First-principles data

[DFT (PBE)] calcium titanium lead oxide Ca₂TiPbO₆ (P4/mmm, #123): formation energy from the elements = -2.20 eV per atom
[DFT (PBE)] MgZnSe2 (P-4m2), +1% biaxial strain in the (100) plane, other dimensions held: directionally averaged hole effective mass (harmonic mean) = 0.350 m_0, E_strain = 1.700 meV/atom, average of the two in-plane principal stresses (tension taken as positive) = 1.145 GPa